Simulation summary

Calculations on As4Se7Sn (P-3m1) with TASK yield an effective mass of electrons of 0.21 m₀.
Calculations on Cs2LiNaS2 (C2/m) with LDA yield an effective mass of electrons of 0.29 m₀.
Calculations on Zn6S5O (Pm) with r²SCAN yield an effective mass of electrons of 0.22 m₀.
Calculations on Al3NP2 (Imm2) with vdW-DF2 (remark: doubtful) yield an effective mass of electrons of 0.22 m₀.
With WC, we obtain for ordered SrS0.25Se0.75 (Cmmm) (remark: doubtful) an effective mass of electrons of 0.39 m₀.
With r2SCAN-L, we obtain for CdZrO3 (Pnma) an effective mass of electrons of 0.38 m₀.
With PBEsol, we obtain for AsGaMgO (Pca21) an effective mass of electrons of 0.15 m₀.
Calculations on CaLi2P2Sr (P-3m1) with r²SCAN yield an effective mass of electrons of 0.49 m₀.
Calculations on Br2CaH4Se2 (C2/m) with r²SCAN yield an effective mass of electrons of 0.80 m₀.
With AM05, we obtain for Sr2HfTe4 (Pbam) an effective mass of electrons of 0.40 m₀.
With LDA, we obtain for Cd2Se2TeZn (I-4m2) an effective mass of electrons of 0.05 m₀.
With MS0, we obtain for C3HfTi2 (P3m1) an effective mass of electrons of 0.54 m₀.
Calculations on O6TeTiZn (P312) with LDA yield an effective mass of electrons of 0.45 m₀.
Calculations on Al4CCl6O (R3m) with HSE06+D3(BJ) yield an effective mass of electrons of 1.04 m₀.
Calculations on ordered Cd0.8Hg0.2S (R3m) with WC yield an effective mass of electrons of 0.08 m₀.
Calculations on LaBiAl2O6 (I4mm) with PBEsol yield an effective mass of electrons of 0.32 m₀.